{"compound": "MnS2O6F2", "space_group": "P-3", "system": "neutral S vacancy, 33-atom cell", "method": "LDA", "remark": "doubtful", "calculated widest gap near the Fermi level [eV]": 0.535, "calculated gap between filled and empty levels [eV]": 0.276}
{"compound": "Te2Se", "space_group": "P63mc, #186", "system": "2D slab, 2 layers", "method": "HSE06+D3(BJ)", "calculated smallest direct gap [eV]": 1.016, "hole mass (harmonic mean over directions) [m_e]": 1.036}
{"compound": "Rh5Pt2", "space_group": "I4/mmm", "system": "neutral Rh vacancy (site 1 of 3), 35-atom cell", "method": "r2SCAN", "density of states within about 0.4 eV of the Fermi level [states/eV per atom]": 1.404}
{"compound": "YCu3Ga2", "space_group": "P63/mmc", "system": "(10-10) surface, 3.5 Å film", "method": "PBEsol", "surface energy [J/m²]": 1.52}